First-principles data

## amorphous HfO2 surface bearing 6.7 OH groups per nm², reaction O-H* + ZnEt2 → O-ZnEt* + C2H6 (ZnEt2 = diethylzinc) at a full inhibitor layer of aniline (bound by aniline + OH* → C6H6N* + H2O; 4.2 per nm²), less one molecule per cell,, 1.19 nm² supercell
r2SCAN+rVV10 results
remark: one patch of a glass that a learned potential made
Bader atomic charge of the H atom taking part in the reaction, at the transition state: 0.46 e
Bader atomic charge of the Zn atom taking part in the reaction, at the transition state: 0.94 e
Bader atomic charge of the C atom taking part in the reaction, at the transition state: -0.40 e

## bare TiN(100) surface, reaction Si2Cl6 → SiCl3* + SiCl3* at a full inhibitor layer of aniline (bound by aniline → C6H6N* + ½ H2; 4.5 per nm²), lateral cell area 1.78 nm², under 10 Pa of gas
transition-state theory on rev-vdW-DF2//r2SCAN+rVV10 results
remark: not checked against measurements; a higher saddle may lie on the way; a product has no bond to the surface, and might desorb; its electronic state is in doubt; other bonds change too; the inhibitors move aside, over an unknown barrier; the product can fall back, so it assumes a further step that takes 1 s; with estimated vibrations
log10 of the site-normalized net reaction rate in s⁻¹ at 250 °C, with competing channels neglected: -38.6
log10 of the site-normalized net reaction rate in s⁻¹ at 400 °C, with competing channels neglected: -33.1
log10 of the site-normalized net reaction rate in s⁻¹ at 550 °C, with competing channels neglected: -29.6

## bare Ru(0001) slab, reaction HfCp2Me2 → Hf(C5H5)Me2* + C5H5* (HfCp2Me2 = bis(cyclopentadienyl)dimethylhafnium) at a full inhibitor layer of butanethiol (bound by BuSH → C4H9S* + ½ H2; 5.7 per nm²), lateral cell area 1.57 nm², under 10 Pa of gas
transition-state theory on rev-vdW-DF2//r2SCAN+rVV10 results
remark: not checked against measurements; a surface atom is drawn up, over an unknown barrier; from a constrained structure, not a true saddle; the final products' energy is unknown; with estimated vibrations
log10 of the site-normalized net reaction rate in s⁻¹ at 150 °C, with competing channels neglected: -77.3
log10 of the site-normalized net reaction rate in s⁻¹ at 250 °C, with competing channels neglected: -63.2
log10 of the site-normalized net reaction rate in s⁻¹ at 350 °C, with competing channels neglected: -53.6

## OCH3-functionalized α-cristobalite SiO2(101) (4.9 groups nm⁻²), reaction MoOCl4 → MoOCl4* (with its Mo=O added across a bond of the surface's Si, which opens), 1.63 nm² supercell
ωB97M-V//r2SCAN+rVV10 results
remark: not checked against measurements
energy change of reaction from isolated reactants to adsorbed products: 1.16 eV

## bare W(110), reaction Hf(MeCp)2Me2 → C14H19Hf* + H* (by C-H scission; Hf(MeCp)2Me2 = dimethylbis(methylcyclopentadienyl)hafnium) at a full inhibitor layer of butanethiol (bound by BuSH → C4H9S* + ½ H2; 6.1 per nm²), less one molecule per cell,, 1.48 nm² cell
r2SCAN+rVV10 results
remark: the reference layer relaxed to a lower form
Bader atomic charge of the C atom taking part in the reaction, at the transition state: -0.16 e
Bader atomic charge of the H atom taking part in the reaction, at the transition state: -0.21 e

## bare Cu(111) slab, reaction Mo(C6H6)2 → Mo(C6H6)* + C6H6*, lateral cell area 0.88 nm², under 10 Pa of gas
transition-state theory on rev-vdW-DF2//r2SCAN+rVV10 results
remark: this method missed its lab check on sticking probabilities; a lower path may exist; crowded by its periodic images; with estimated vibrations
base-10 logarithm of the unimolecular rate constant from the adsorbed state in s⁻¹ at 250 °C: -3.5